Ga₇InAs₈ (space group F4̄3m, #216) was studied in hybrid DFT (HSE06), where its complexity factor of the holes in HSE06 equals 2.0, its hole mass in HSE06, in the lightest direction equals 0.41 mₑ, its hole mass in HSE06, in the heaviest direction equals 0.41 mₑ, its least vertical distance from the holes' band to the next, near its edge, in HSE06 equals 0.00 eV, its assured complexity factor of the holes in HSE06 equals 2.0 and its assured density-of-states mass of the holes in HSE06 equals 0.64 mₑ.
wurtzite BP (space group P6₃mc, #186) was studied in hybrid DFT (HSE06), where its complexity factor of the holes in HSE06 equals 1.2, its hole mass in HSE06, in the lightest direction equals 0.40 mₑ, its hole mass in HSE06, in the heaviest direction equals 0.56 mₑ, its least vertical distance from the holes' band to the next, near its edge, in HSE06 equals 0.03 eV, its assured complexity factor of the holes in HSE06 equals 1.2 and its assured density-of-states mass of the holes in HSE06 equals 0.50 mₑ.
Within hybrid DFT (HSE06), SrDyCuSe3 (space group Pnma) (remark: without spin-orbit coupling) is found to have a complexity factor of the holes in HSE06 of 2.1, a hole mass in HSE06, in the lightest direction of 0.63 mₑ, a hole mass in HSE06, in the heaviest direction of 1.78 mₑ, a least vertical distance from the holes' band to the next, near its edge, in HSE06 of 0.00 eV, an assured complexity factor of the holes in HSE06 of 2.1 and an assured density-of-states mass of the holes in HSE06 of 1.33 mₑ.
SnHgTl₂Te₄ (space group I4̄2m, #121) was studied in hybrid DFT (HSE06), where its complexity factor of the holes in HSE06 equals 1.3, its hole mass in HSE06, in the lightest direction equals 0.30 mₑ, its hole mass in HSE06, in the heaviest direction equals 1.39 mₑ, its least vertical distance from the holes' band to the next, near its edge, in HSE06 equals 0.57 eV, its assured complexity factor of the holes in HSE06 equals 1.3 and its assured density-of-states mass of the holes in HSE06 equals 0.49 mₑ.
BeGeP2 (space group I-42d) was studied in hybrid DFT (HSE06), where its complexity factor of the holes in HSE06 equals 1.7, its hole mass in HSE06, in the lightest direction equals 0.43 mₑ, its hole mass in HSE06, in the heaviest direction equals 0.47 mₑ, its least vertical distance from the holes' band to the next, near its edge, in HSE06 equals 0.02 eV, its assured complexity factor of the holes in HSE06 equals 1.7 and its assured density-of-states mass of the holes in HSE06 equals 0.63 mₑ.
Within hybrid DFT (HSE06), AlSbTe (space group Pnma, #62) is found to have a complexity factor of the holes in HSE06 of 1.8, a hole mass in HSE06, in the lightest direction of 0.40 mₑ, a hole mass in HSE06, in the heaviest direction of 0.85 mₑ, a least vertical distance from the holes' band to the next, near its edge, in HSE06 of 0.17 eV, an assured complexity factor of the holes in HSE06 of 1.8 and an assured density-of-states mass of the holes in HSE06 of 0.78 mₑ.
AlGeO₃ (space group P3̄1m, #162) was studied in hybrid DFT (HSE06), where its complexity factor of the holes in HSE06 equals 1.4, its hole mass in HSE06, in the lightest direction equals 0.33 mₑ, its hole mass in HSE06, in the heaviest direction equals 1.61 mₑ, its least vertical distance from the holes' band to the next, near its edge, in HSE06 equals 0.93 eV, its assured complexity factor of the holes in HSE06 equals 1.4 and its assured density-of-states mass of the holes in HSE06 equals 0.90 mₑ.
Within hybrid DFT (HSE06), wurtzite GaP is found to have a complexity factor of the holes in HSE06 of 0.9, a hole mass in HSE06, in the lightest direction of 0.56 mₑ, a hole mass in HSE06, in the heaviest direction of 0.90 mₑ, a least vertical distance from the holes' band to the next, near its edge, in HSE06 of 0.05 eV, an assured complexity factor of the holes in HSE06 of 0.9 and an assured density-of-states mass of the holes in HSE06 of 0.58 mₑ.
Al₂InP₃ (space group Cc, #9) was studied in hybrid DFT (HSE06), where its complexity factor of the holes in HSE06 equals 2.0, its hole mass in HSE06, in the lightest direction equals 0.44 mₑ, its hole mass in HSE06, in the heaviest direction equals 1.08 mₑ, its least vertical distance from the holes' band to the next, near its edge, in HSE06 equals 0.02 eV, its assured complexity factor of the holes in HSE06 equals 2.0 and its assured density-of-states mass of the holes in HSE06 equals 1.06 mₑ.
Within hybrid DFT (HSE06), wurtzite CdTe is found to have a complexity factor of the holes in HSE06 of 0.9, a hole mass in HSE06, in the lightest direction of 0.53 mₑ, a hole mass in HSE06, in the heaviest direction of 0.84 mₑ, a least vertical distance from the holes' band to the next, near its edge, in HSE06 of 0.04 eV, an assured complexity factor of the holes in HSE06 of 0.9 and an assured density-of-states mass of the holes in HSE06 of 0.57 mₑ.
chalcopyrite GaAgTe₂ was studied in hybrid DFT (HSE06), where its complexity factor of the holes in HSE06 equals 0.9, its hole mass in HSE06, in the lightest direction equals 0.24 mₑ, its hole mass in HSE06, in the heaviest direction equals 0.50 mₑ, its least vertical distance from the holes' band to the next, near its edge, in HSE06 equals 0.12 eV, its assured complexity factor of the holes in HSE06 equals 0.9 and its assured density-of-states mass of the holes in HSE06 equals 0.34 mₑ.
Within hybrid DFT (HSE06), Cd₃HgTe₄ (space group P4̄3m, #215) is found to have a complexity factor of the holes in HSE06 of 1.9, a hole mass in HSE06, in the lightest direction of 0.48 mₑ, a hole mass in HSE06, in the heaviest direction of 0.48 mₑ, a least vertical distance from the holes' band to the next, near its edge, in HSE06 of 0.00 eV, an assured complexity factor of the holes in HSE06 of 1.9 and an assured density-of-states mass of the holes in HSE06 of 0.74 mₑ.
Within hybrid DFT (HSE06), Zn₃HgSe₄ (space group P4̄3m, #215) is found to have a complexity factor of the holes in HSE06 of 2.0, a hole mass in HSE06, in the lightest direction of 0.70 mₑ, a hole mass in HSE06, in the heaviest direction of 0.70 mₑ, a least vertical distance from the holes' band to the next, near its edge, in HSE06 of 0.00 eV, an assured complexity factor of the holes in HSE06 of 2.0 and an assured density-of-states mass of the holes in HSE06 of 1.10 mₑ.
Within hybrid DFT (HSE06), BeCdS₂ (space group I4̄2d, #122) is found to have a complexity factor of the holes in HSE06 of 1.1, a hole mass in HSE06, in the lightest direction of 0.77 mₑ, a hole mass in HSE06, in the heaviest direction of 0.90 mₑ, a least vertical distance from the holes' band to the next, near its edge, in HSE06 of 0.06 eV, an assured complexity factor of the holes in HSE06 of 1.1 and an assured density-of-states mass of the holes in HSE06 of 0.91 mₑ.
In7AlSb8 (space group F-43m) was studied in hybrid DFT (HSE06), where its complexity factor of the holes in HSE06 equals 1.8, its hole mass in HSE06, in the lightest direction equals 0.35 mₑ, its hole mass in HSE06, in the heaviest direction equals 0.35 mₑ, its least vertical distance from the holes' band to the next, near its edge, in HSE06 equals 0.00 eV, its assured complexity factor of the holes in HSE06 equals 1.8 and its assured density-of-states mass of the holes in HSE06 equals 0.52 mₑ.
Within hybrid DFT (HSE06), Cd₂P₃Cl (space group C2/c, #15) is found to have a complexity factor of the holes in HSE06 of 1.9, a hole mass in HSE06, in the lightest direction of 0.39 mₑ, a hole mass in HSE06, in the heaviest direction of 0.72 mₑ, a least vertical distance from the holes' band to the next, near its edge, in HSE06 of 0.52 eV, an assured complexity factor of the holes in HSE06 of 1.9 and an assured density-of-states mass of the holes in HSE06 of 0.86 mₑ.
Within hybrid DFT (HSE06), orthorhombic MgGeN2 (space group Pna21) is found to have a complexity factor of the holes in HSE06 of 1.8, a hole mass in HSE06, in the lightest direction of 0.46 mₑ, a hole mass in HSE06, in the heaviest direction of 3.08 mₑ, a least vertical distance from the holes' band to the next, near its edge, in HSE06 of 0.05 eV, an assured complexity factor of the holes in HSE06 of 1.8 and an assured density-of-states mass of the holes in HSE06 of 1.52 mₑ.
Be₂CaN₂ (space group I4/mcm, #140) was studied in hybrid DFT (HSE06), where its complexity factor of the holes in HSE06 equals 2.8, its hole mass in HSE06, in the lightest direction equals 1.80 mₑ, its hole mass in HSE06, in the heaviest direction equals 5.04 mₑ, its least vertical distance from the holes' band to the next, near its edge, in HSE06 equals 0.28 eV, its assured complexity factor of the holes in HSE06 equals 2.4 and its assured density-of-states mass of the holes in HSE06 equals 2.92 mₑ.
BaTbAgS3 (space group C2/m) was studied in hybrid DFT (HSE06) (remark: without spin-orbit coupling), where its complexity factor of the holes in HSE06 equals 2.1, its hole mass in HSE06, in the lightest direction equals 0.36 mₑ, its hole mass in HSE06, in the heaviest direction equals 13.69 mₑ, its least vertical distance from the holes' band to the next, near its edge, in HSE06 equals 0.46 eV, its assured complexity factor of the holes in HSE06 equals 2.1 and its assured density-of-states mass of the holes in HSE06 equals 1.17 mₑ.
Be2SnGeP4 (space group I-4) was studied in hybrid DFT (HSE06), where its complexity factor of the holes in HSE06 equals 1.2, its hole mass in HSE06, in the lightest direction equals 0.39 mₑ, its hole mass in HSE06, in the heaviest direction equals 0.43 mₑ, its least vertical distance from the holes' band to the next, near its edge, in HSE06 equals 0.06 eV, its assured complexity factor of the holes in HSE06 equals 1.2 and its assured density-of-states mass of the holes in HSE06 equals 0.46 mₑ.
GeTe₂ (space group I4̄2d, #122) was studied in hybrid DFT (HSE06), where its complexity factor of the holes in HSE06 equals 0.9, its hole mass in HSE06, in the lightest direction equals 0.28 mₑ, its hole mass in HSE06, in the heaviest direction equals 0.57 mₑ, its least vertical distance from the holes' band to the next, near its edge, in HSE06 equals 0.22 eV, its assured complexity factor of the holes in HSE06 equals 0.9 and its assured density-of-states mass of the holes in HSE06 equals 0.40 mₑ.
CdSr₂SbP (space group Cmc2₁, #36) was studied in hybrid DFT (HSE06), where its complexity factor of the holes in HSE06 equals 1.4, its hole mass in HSE06, in the lightest direction equals 0.22 mₑ, its hole mass in HSE06, in the heaviest direction equals 1.55 mₑ, its least vertical distance from the holes' band to the next, near its edge, in HSE06 equals 0.18 eV, its assured complexity factor of the holes in HSE06 equals 1.4 and its assured density-of-states mass of the holes in HSE06 equals 0.61 mₑ.
Ag₃PSe₄ (space group Pmn2₁, #31) was studied in hybrid DFT (HSE06), where its complexity factor of the holes in HSE06 equals 3.1, its hole mass in HSE06, in the lightest direction equals 0.58 mₑ, its hole mass in HSE06, in the heaviest direction equals 4.95 mₑ, its least vertical distance from the holes' band to the next, near its edge, in HSE06 equals 0.00 eV, its assured complexity factor of the holes in HSE06 equals 3.1 and its assured density-of-states mass of the holes in HSE06 equals 2.30 mₑ.
Within hybrid DFT (HSE06), CuDyOSe (space group P4/nmm, #129) (remark: without spin-orbit coupling) is found to have a complexity factor of the holes in HSE06 of 5.5, a hole mass in HSE06, in the lightest direction of 0.53 mₑ, a hole mass in HSE06, in the heaviest direction of 2.20 mₑ, a least vertical distance from the holes' band to the next, near its edge, in HSE06 of 0.00 eV, an assured complexity factor of the holes in HSE06 of 5.5 and an assured density-of-states mass of the holes in HSE06 of 2.21 mₑ.
Ga2SnTe4 (space group I-4) was studied in hybrid DFT (HSE06), where its complexity factor of the holes in HSE06 equals 7.5, its hole mass in HSE06, in the lightest direction equals 0.32 mₑ, its hole mass in HSE06, in the heaviest direction equals 2.38 mₑ, its least vertical distance from the holes' band to the next, near its edge, in HSE06 equals 0.62 eV, its assured complexity factor of the holes in HSE06 equals 7.5 and its assured density-of-states mass of the holes in HSE06 equals 1.71 mₑ.
Within hybrid DFT (HSE06), GaAlAsP (space group R3m) is found to have a complexity factor of the holes in HSE06 of 1.1, a hole mass in HSE06, in the lightest direction of 0.41 mₑ, a hole mass in HSE06, in the heaviest direction of 1.01 mₑ, a least vertical distance from the holes' band to the next, near its edge, in HSE06 of 0.05 eV, an assured complexity factor of the holes in HSE06 of 1.1 and an assured density-of-states mass of the holes in HSE06 of 0.56 mₑ.
chalcopyrite SnBeAs₂ (space group I4̄2d, #122) was studied in hybrid DFT (HSE06), where its complexity factor of the holes in HSE06 equals 0.9, its hole mass in HSE06, in the lightest direction equals 0.30 mₑ, its hole mass in HSE06, in the heaviest direction equals 0.39 mₑ, its least vertical distance from the holes' band to the next, near its edge, in HSE06 equals 0.07 eV, its assured complexity factor of the holes in HSE06 equals 0.9 and its assured density-of-states mass of the holes in HSE06 equals 0.29 mₑ.
Cd₃PrP₃ (space group P6₃/mmc, #194) was studied in hybrid DFT (HSE06) (remark: without spin-orbit coupling), where its complexity factor of the holes in HSE06 equals 2.2, its hole mass in HSE06, in the lightest direction equals 0.34 mₑ, its hole mass in HSE06, in the heaviest direction equals 0.92 mₑ, its least vertical distance from the holes' band to the next, near its edge, in HSE06 equals 0.00 eV, its assured complexity factor of the holes in HSE06 equals 2.2 and its assured density-of-states mass of the holes in HSE06 equals 0.73 mₑ.
zinc blende GeSi was studied in hybrid DFT (HSE06), where its complexity factor of the holes in HSE06 equals 2.2, its hole mass in HSE06, in the lightest direction equals 0.31 mₑ, its hole mass in HSE06, in the heaviest direction equals 0.31 mₑ, its least vertical distance from the holes' band to the next, near its edge, in HSE06 equals 0.00 eV, its assured complexity factor of the holes in HSE06 equals 2.2 and its assured density-of-states mass of the holes in HSE06 equals 0.53 mₑ.
InAsSe (space group Pnma) was studied in hybrid DFT (HSE06), where its complexity factor of the holes in HSE06 equals 2.8, its hole mass in HSE06, in the lightest direction equals 0.34 mₑ, its hole mass in HSE06, in the heaviest direction equals 1.86 mₑ, its least vertical distance from the holes' band to the next, near its edge, in HSE06 equals 0.00 eV, its assured complexity factor of the holes in HSE06 equals 2.8 and its assured density-of-states mass of the holes in HSE06 equals 1.18 mₑ.
Within hybrid DFT (HSE06), Zn₄Te₃Se (space group P4̄3m, #215) is found to have a complexity factor of the holes in HSE06 of 1.9, a hole mass in HSE06, in the lightest direction of 0.49 mₑ, a hole mass in HSE06, in the heaviest direction of 0.49 mₑ, a least vertical distance from the holes' band to the next, near its edge, in HSE06 of 0.00 eV, an assured complexity factor of the holes in HSE06 of 1.9 and an assured density-of-states mass of the holes in HSE06 of 0.77 mₑ.
SrB₂S₄ (space group P2₁/c, #14) was studied in hybrid DFT (HSE06), where its complexity factor of the holes in HSE06 equals 2.6, its hole mass in HSE06, in the lightest direction equals 0.59 mₑ, its hole mass in HSE06, in the heaviest direction equals 12.18 mₑ, its least vertical distance from the holes' band to the next, near its edge, in HSE06 equals 0.00 eV, its assured complexity factor of the holes in HSE06 equals 2.3 and its assured density-of-states mass of the holes in HSE06 equals 2.56 mₑ.